Calculated properties

* h-ScN [P63/mmc], started as P63/mmc: GW (G₀W₀@PBE) calculated smallest direct gap 2.285 eV [experiment: ScN (rock-salt, Fm-3m): smallest direct gap 2.1 eV]
* orthorhombic ZnSiN2 [Pna2_1], shear strain of +2.25% between the [010] and [001] directions: DFT-PBE electron band mass 0.33 m_0
* HfZr [P-6m2], -1.5% equibiaxial strain in (0001): DFT (LDA) calculated bandgap 0.0 eV
* Ba2CoGa3O8 [P21]: PBE+U unit-cell parameter a 5.471 Å, length of lattice vector b 9.325 Å, lattice parameter c 8.944 Å, lattice parameter β (conventional cell) 92.60 °
* PtAg [P4/mmm]: EAM (force field) Hill shear modulus 53.26 GPa, Hill-averaged Young's modulus 146.3 GPa, elastic constant C11 310.2 GPa, elastic constant C12 138.3 GPa, elastic constant C13 168.3 GPa, elastic constant C33 198.2 GPa
* MoS2, two-dimensional structure, +1.5% uniaxial strain along the shortest lattice vector: GLLB-SC (remark: doubtful: the k-points may have missed a band edge, or a crossing of bands) calculated smallest direct gap 2.374 eV
* Li6CSe [P-6m2]: DFT-PBEsol average DOS within approximately ±0.2 eV of the Fermi level 0.107 states/eV per atom
* Cu6TaNbTe8 [P-42m], +0.8% biaxial strain in the (110) plane: DFT-PBEsol ε⊥ (normal to the (110) plane) -0.475 %